| Compound | System | Method | Remark | Reaction energy E_rxn, non-interacting separate adsorbates [eV] |
|---|---|---|---|---|
| surface dissociation step H₂(ad) → 2 H(ad) on iridium(111) with a pre-existing chlorine coverage of 7.8 atoms per nm² | A = 1.03 nm² | rev-vdW-DF2 | not checked against measurements; the search may have missed a lower arrangement of the layer | -0.12 |
| the reaction CH3CH2I* → C2H5* + I* on Ru(0001) precovered with 1.9 (Cp) per nm² | 1.59 nm² cell | RPBE//rev-vdW-DF2 | not checked against measurements | -1.13 |
| N₂H₄* → 2 NH₂* step on Rh(211) bearing an adlayer of 9.4 NH/nm² | A = 1.07 nm² | r2SCAN+rVV10//rev-vdW-DF2 | not checked against measurements; the slab's lower magnetic state isn't used | -1.65 |
| the reaction HCOOH* → HCOO* + H* on Mo(321) precovered with 2.4 (Cp) per nm² | 1.67 nm² cell | rev-vdW-DF2 | not checked against measurements; the layer has a lower arrangement that the search missed | -1.32 |